DFT results

At the r2SCAN level, the (001) surface of S-MgCuAl₂ (10.6 Å thick) shows a DOS near EF (about ±0.2 eV) of 0.416 states/eV per atom.